formula; symmetry; case; method; remark; formation energy [eV]
Zr2MoGe6; C222; neutral Mo vacancy, 36-atom cell, from the pure elements; PET-MAD-S 1.6 (machine-learned potential); -; 1.98
D019 Co3Pt; P63/mmc; neutral Pt vacancy, supercell size: 24 atoms, chemical potential limit: Pt-rich; r2SCAN+rVV10; -; 2.73
La3CoGa3Ge2; P31m; neutral Ge vacancy, 27-atom cell, from the pure elements; PET-OMat-S (machine-learned potential); -; 1.48
TaNb3W2C3; P3m1; neutral W-on-Nb antisite (site 3 of 3), 36-site supercell, all Δμ = 0 relative to the elemental phases; r²SCAN; -; 0.88
HgZnSeTe; R3m; neutral Hg vacancy (next to 3 Se and 1 Te), 32-site supercell, all Δμ = 0 relative to the elemental phases; AM05; doubtful: it includes the strain energy of another functional's geometry; 2.14
LaY3O6; R3; neutral Y vacancy (site 1 of 3), 30-site supercell, all Δμ = 0 relative to the elemental phases; HSE; doubtful: it includes the strain energy of another functional's geometry; 14.82
Ga6PAs5; C2; neutral As vacancy (site 3 of 3), 36-atom cell, from the pure elements; HSE; doubtful: it includes the strain energy of another functional's geometry; 3.92
Au6AgIn3; P21/m; neutral Au-on-In antisite (next to 1 Ag and 8 Au), 40-atom cell, from the pure elements; SevenNet-0 (machine-learned potential); -; 0.66